{"compound": "bare Ru(0001)", "system": "reaction Ru(EtCp)2 → C14H17Ru* + H* (by C-H scission; Ru(EtCp)2 = bis(ethylcyclopentadienyl)ruthenium) at a full inhibitor layer of imidazole (bound by imidazole → C3H3N2* + ½ H2; 4.4 per nm²), 1.57 nm² cell, gas at 10 Pa", "method": "transition-state theory on r²SCAN+rVV10", "remark": "not checked against measurements; the inhibitors move aside, over an unknown barrier; the top may be a constrained point on the way into the layer; with estimated vibrations", "Arrhenius activation energy at 250 °C, relative to the adsorbed state [eV]": 1.80, "log10 of the frequency factor for reaction of the adsorbed molecule in s⁻¹ at 250 °C": 12.8, "common logarithm of the forward reaction rate coefficient (per second, from the adsorbed state) at 250 °C": -4.5, "log kb (base 10, backward reaction, s⁻¹) at 250 °C": 8.6, "base-10 logarithm of the reactive sticking coefficient, 250 °C": -17.5}
{"compound": "aminated m-HfO2(001) with 3.8 bridging NH2/nm² and 3.8 bridging OH/nm²", "system": "reaction Ru(tmm)(CO)3 → Ru(tmm)(CO)2* + CO (Ru(tmm)(CO)3 = tricarbonyl(trimethylenemethane)ruthenium), surface cell area 1.06 nm², p = 10 Pa", "method": "transition-state theory on rev-vdW-DF2//r²SCAN+rVV10", "remark": "this method missed its lab check on sticking probabilities; a lower path may exist; a lower, reacted state exists; the slab has a lower form", "Arrhenius activation energy at 250 °C, relative to the adsorbed state [eV]": 1.66, "common logarithm of the forward reaction rate coefficient (per second, from the adsorbed state) at 250 °C": -2.4, "log kb (base 10, backward reaction, s⁻¹) at 250 °C": 9.3, "base-10 logarithm of the reactive sticking coefficient, 250 °C": -16.2}
{"compound": "TiN (100), bare", "system": "reaction C6H5S* + H2 → PhSH + H* at a full inhibitor layer of benzenethiol (bound by PhSH → C6H5S* + ½ H2; 2.8 per nm²), surface cell area 1.78 nm², p = 10 Pa", "method": "transition-state theory on r²SCAN+rVV10", "remark": "this method missed its lab check on layers' densities and losses", "Arrhenius activation energy at 250 °C, relative to the adsorbed state [eV]": 0.91, "log10 of the frequency factor for reaction of the adsorbed molecule in s⁻¹ at 250 °C": 12.7, "common logarithm of the forward reaction rate coefficient (per second, from the adsorbed state) at 250 °C": 3.9, "log kb (base 10, backward reaction, s⁻¹) at 250 °C": 12.3, "base-10 logarithm of the reactive sticking coefficient, 250 °C": -18.6}
{"compound": "OH-terminated a-MoO3 (4.1 OH/nm²) as a model for molybdenum native oxide", "system": "reaction Ru(PhEt)(Et-chd) → Ru(PhEt)* + Et-chd (Ru(PhEt)(Et-chd) = (1-ethyl-1,4-cyclohexadiene)(ethylbenzene)ruthenium), surface cell area 1.46 nm², p = 10 Pa", "method": "transition-state theory on rev-vdW-DF2//r²SCAN+rVV10", "remark": "this method missed its lab check on sticking probabilities; a lower path may exist; an upper limit; from a constrained structure, not a true saddle; its electronic state is in doubt; one patch of a glass that a learned potential made; with estimated vibrations", "Arrhenius activation energy at 250 °C, relative to the adsorbed state [eV]": 1.08, "common logarithm of the forward reaction rate coefficient (per second, from the adsorbed state) at 250 °C": 2.7, "base-10 logarithm of the reactive sticking coefficient, 250 °C": -0.5}
{"compound": "amorphous Si3N4 film surface with NH2 and NH site densities of 4.3 and 4.3 nm⁻², respectively", "system": "reaction C2H2N3* + H2O → triazole + OH* at a full inhibitor layer of 1,2,4-triazole (bound by triazole + NH2* → C2H2N3* + NH3; 3.4 per nm²), surface cell area 1.16 nm², p = 10 Pa", "method": "transition-state theory on rev-vdW-DF2//r²SCAN+rVV10", "remark": "r2SCAN+rVV10 missed its lab check on layers' densities and losses; a higher saddle may lie on the way; a lower path may exist; its edge-sharing tetrahedra may be unusually reactive; one patch of a glass that a learned potential made; the slab has a lower form", "Arrhenius activation energy at 250 °C, relative to the adsorbed state [eV]": 2.16, "common logarithm of the forward reaction rate coefficient (per second, from the adsorbed state) at 250 °C": -8.8, "log kb (base 10, backward reaction, s⁻¹) at 250 °C": -14.6, "base-10 logarithm of the reactive sticking coefficient, 250 °C": -19.5}
{"compound": "bare Cu(111) slab", "system": "reaction [C2H3O2]* + Ru(chd)(CO)3 → [C2H3O2]Ru(chd)(CO)2* + CO (Ru(chd)(CO)3 = tricarbonyl(1,3-cyclohexadiene)ruthenium) at a full inhibitor layer of acetic acid (bound by AcOH → C2H3O2* + ½ H2; 6.7 per nm²), surface cell area 1.48 nm², p = 10 Pa", "method": "transition-state theory on rev-vdW-DF2//r²SCAN+rVV10", "remark": "not checked against measurements; an unconfirmed saddle; with estimated vibrations", "Arrhenius activation energy at 250 °C, relative to the adsorbed state [eV]": 2.06, "common logarithm of the forward reaction rate coefficient (per second, from the adsorbed state) at 250 °C": -5.8, "log kb (base 10, backward reaction, s⁻¹) at 250 °C": 6.8, "base-10 logarithm of the reactive sticking coefficient, 250 °C": -21.8}
{"compound": "bare Pt(111) slab", "system": "reaction Ru(tmm)(CO)3 → C7H5O3Ru* + H* (by C-H scission; Ru(tmm)(CO)3 = tricarbonyl(trimethylenemethane)ruthenium) at a full inhibitor layer of butanal (bound by butanal → C4H7O* + ½ H2; 5.4 per nm²), surface cell area 1.67 nm², p = 10 Pa", "method": "transition-state theory on optB88-vdW//r²SCAN+rVV10", "remark": "not checked against measurements; a higher saddle may lie on the way; an unconfirmed saddle; the inhibitors move aside, over an unknown barrier; the reference layer relaxed to a lower form; with estimated vibrations", "Arrhenius activation energy at 250 °C, relative to the adsorbed state [eV]": 3.41, "common logarithm of the forward reaction rate coefficient (per second, from the adsorbed state) at 250 °C": -21.1, "log kb (base 10, backward reaction, s⁻¹) at 250 °C": 5.4, "base-10 logarithm of the reactive sticking coefficient, 250 °C": -34.6}
{"compound": "amorphous Al2O3 with 7.2×10¹⁴ OH/cm²", "system": "reaction MoCl5 → MoCl5* (between the inhibitors) at a full inhibitor layer of bis(dimethylamino)dimethylsilane (bound by SiMe2(NMe2)2 + H* → SiC4H12N* + C2H7N; 1.8 per nm²), surface cell area 1.11 nm², p = 10 Pa", "method": "transition-state theory on HSE06-D3(BJ)//r²SCAN+rVV10", "remark": "not checked against measurements; from a constrained structure, not a true saddle; its electronic state is in doubt; one patch of a glass that a learned potential made; the slab has a lower form; the top may be a constrained point on the way into the layer; with estimated vibrations", "Arrhenius activation energy at 400 °C, relative to the adsorbed state [eV]": 0.19, "log kb (base 10, backward reaction, s⁻¹) at 400 °C": 0.6, "log10 of the one-way (forward) rate per site in s⁻¹ at 400 °C, with no reverse reaction": 2.1}